DFT results

| compound | space group | system | theory | phonon frequency below which 50% of the heat is carried for a grain size of 100 nm [cm-1] | phonon frequency below which 90% of the heat is carried for a grain size of 100 nm [cm-1] |
|---|---|---|---|---|---|
| Sr2Sb2O7 | Imma, #74 | temp. 600 K | DFT (r2SCAN) | 85 | 384 |
| SrFe2(SeO3)4 | P2/m | at 600 K | r²SCAN+U | 55 | 230 |
| BaSrRhO3 | C2/m, #12 | temp. 300 K | DFT (r2SCAN) | 78 | 234 |
| Zr2N2Se | P6_3/mmc, #194 | temp. 600 K | DFT (r2SCAN) | 117 | 222 |
| SrAu2P4 | Fddd, #70 | temp. 300 K | DFT (r2SCAN) | 93 | 228 |
| CuAl3P2Se2 | P-4m2, #115 | temp. 600 K | DFT (r2SCAN) | 98 | 307 |
| Zr2Ni2AlBi | I-42d | at 300 K | DFT (r2SCAN) | 73 | 145 |
| La2MnAgAs2O2 | P-4m2, #115 | temp. 300 K | DFT (r2SCAN) | 80 | 358 |
| Sm3BeCrS7 | P6_3, #173 | temp. 300 K | DFT (r2SCAN) | 48 | 175 |
| TbPO4 | I41/amd | at 600 K | DFT (r2SCAN) | 82 | 290 |
| TiFeIrAl | F-43m, #216 | temp. 300 K | DFT (r2SCAN) | 118 | 301 |
| CuRhSnS4 | Imma, #74 | temp. 600 K | DFT (r2SCAN) | 56 | 146 |